Simulation summary

1. glassy GeSe2, reaction Ge-Se + H2O → Ge-OH + H-Se of one molecule with one Ge-Se bond, at one 2.4 Å bond picked for a low product, with the attacked Ge bonded to 4 Se, and the leaving Se to 1 Se and 1 Ge at an angle of 108° to the bond: r2SCAN+rVV10 (remark: a learned potential made the glass) ZPVE contribution to the reactant-complex energy (w.r.t. the infinitely separated molecule and glass) 0.06 eV, ZPE(products) − ZPE(free reactant molecule) − ZPE(empty glass) -0.01 eV